## In₂Ge₂ScGaSe₆ (C2)
HSE06 results
remark: without LO-TO splitting
maximum zone-center phonon frequency (no LO-TO splitting): 237 cm^-1

## YAlO3 (Imma), -2% uniaxial strain along [100]
SCAN+rVV10 results
calculated lowest direct bandgap: 4.936 eV

## CaCu4Sn (F-43m)
HSE06 results
ΔH_f: -0.24 eV atom⁻¹

## tetragonal PbTiO₃, [001], [100] shear strain component = +1.5%
HSE06 results
calculated lowest direct bandgap: 4.006 eV

## Ba₂ScLiO₄ (P4/mmm)
MACE-MPA-0 (machine-learned potential) results
ΔH_f: -2.77 eV atom⁻¹

## LuPdP (Amm2)
HSE06 results
atomic volume: 18.1 Å^3/atom

## V3S2 (I4/mmm)
r2SCAN+rVV10 results
ΔH_f: -0.89 eV atom⁻¹

## Na₂LiInBr₂Cl₄ (P1)
r2SCAN results
maximum phonon frequency at Γ (simulation cell): 270.2 cm^-1
ΔE_mix vs. R3 Na₂LiInBr₆ and R3 Na₂LiInCl₆: 0.116 meV/atom

## Ga2Sc2BN5 (Imm2), on the lattice of Ga2Al2BN5
r2SCAN results
remark: without LO-TO splitting
maximum zone-center phonon frequency (no LO-TO splitting): 975 cm^-1

## Sn₂Si₃C₃ (Pm), +1% biaxial strain in (100), no Poisson relaxation
r2SCAN results
remark: without LO-TO splitting
maximum zone-center phonon frequency (no LO-TO splitting): 991 cm^-1

## CuMgZnAlS₄ (I4̄)
optB88-vdW results
m_e*: 0.21 m0

## AgNiAu₃Sn (R3m)
r2SCAN results
atomic volume: 18.1 Å^3/atom